Computed values

formula  symmetry  system  functional  static permittivity, as AMSET was given it  polar phonon's effective energy [meV]
PtGeTe  Pca2_1  temperature: 600, bands: hse06, carriers: holes, doping: 19  phonons at Γ and the response to a field (r2SCAN+rVV10)  30.8  24
Mg2SiO4  Fd-3m  temperature: 300, bands: hse06, carriers: electrons, doping: 19  phonons at Γ and the response to a field (r2SCAN)  7.5  88
PbGeTe2  R3m  temperature: 300, carriers: holes, doping: 19  phonons at Γ and the response to a field (r2SCAN+rVV10)  194.6  17
Mg2P2Se6  P-31m  temperature: 300, carriers: holes, doping: 19  phonons at Γ and the response to a field (r2SCAN+rVV10)  8.5  35
KHoS2  P63/mmc  temperature: 300, carriers: holes, doping: 19  phonons at Γ and the response to a field (PBEsol)  12.2  35
LaCuOS (lanthanum copper oxysulfide)  P4/nmm  temperature: 300, bands: hse06, carriers: holes, doping: 19  phonons at Γ and the response to a field (r2SCAN)  20.8  39
MoSeS (molybdenum sulfide selenide)  P-6m2  temperature: 300, bands: hse06, carriers: holes, doping: 19  phonons at Γ and the response to a field (r2SCAN+rVV10)  12.7  36
Pb3Zr2TiO9  P3m1  -  phonons at Γ and the response to a field (r2SCAN)  99.8  56